Crystal  Case  Theory  Remark  Result
Cl diffusion along the coincidence interface of Cu(111) with Ta-terminated trigonal Ta2N(0001)  13:9 surface unit cells, twist angle 13.9°, in-plane strain in Ta2N of -1.2% and -1.2%  RPBE  the same calculation in r2SCAN missed its lab check; an idealized interface  migration energy of the Cl–vacancy pair on Cu sites along [-101] 1.44 eV; migration energy of the Cl–vacancy pair on Cu sites along [1-21] 1.44 eV
AlClI2* → AlI2* + Cl* on Al/Co-terminated CoAl(110) with 6.6 Cl per nm² already adsorbed  slab cell with a surface area of 0.91 nm²  harmonic transition-state theory on rev-vdW-DF2  this method missed its lab check on clean surfaces' barriers; the program warned about an electronic state; the layer rearranges into a higher form than its reference, and a lower one may exist; any barrier to entering the layer is left out; no saddle was found on the path; may be too fast, as any rise to the separated fragments isn't counted  log10(reaction probability per collision from the gas) at 300 °C, site blocking by the layer ignored -1.9
amorphous In-Zn-O with In:Zn = 2:1  O atom (bonded to 2 In and 2 Zn; 2.91 Å from the defect) at interstitial H (charge -1; as a hydroxyl; nearest metals Zn at 2.4 Å, Zn at 2.5 Å, Zn at 2.5 Å, Zn at 2.6 Å and In at 3.0 Å)  LAK on r2SCAN geometries  such values missed their lab check; a learned potential made the glass; it may ionize in a larger cell; metals trap two of the electrons, and in HSE06 such forms are almost never as stable as charge +1  oxygen-17 quadrupolar coupling C_Q -2.33 MHz
Ru(0001), with a quarter layer of O in hcp hollows (2×2)  O atom (in C12H9Co2O6; bonded to C; O-C 1.14 Å; one of 2 alike) of reacted dicobalt hexacarbonyl tert-butylacetylene (split into C12H9Co2O6 (on O and Ru) and H (on Ru)), coverage 0.57 per nm²  RPBE ΔSCF on r2SCAN+rVV10 geometries  not checked against measurements; other products may be lower  ΔE_B(O 1s) + Φ(adsorbate-free surface), relative to gaseous Co2(CO)6(HC≡CtBu), O bonded to C -1.82 eV